Within SevenNet-0 (machine-learned potential), Na2NbVS4 (space group P-6m2, hexagonal) is found to have an elastic constant C44 of 29.40 GPa, a Poisson's ratio (Hill) of 0.260, a polycrystalline P-wave velocity of 5.252 km s⁻¹, a polycrystalline shear wave velocity of 2.992 km s⁻¹ and an elastic Debye temperature θD of 380.5 K.
Within DFT (LDA), Fe2Co3In (space group C2/m, monoclinic) (remark: doubtful: it includes the strain energy of another functional's geometry) is found to have a formation enthalpy of 0.17 eV atom⁻¹.
BaReF6 (space group R-3m, rhombohedral) was studied in DFT-HSE06, where its formation enthalpy equals -3.01 eV atom⁻¹.
Within DFT-PBEsol, CdZn3S2Se2 (space group Pmm2) is found to have a compression modulus of 67 GPa.